DFT results

## InAl2AsSb2 in I-4m2
PW91 results
formation energy from the elements: -0.24 eV atom⁻¹

## VWN in P4/nmm
PET-MAD-S 1.6 (machine-learned potential) results
formation energy from the elements: -0.42 eV atom⁻¹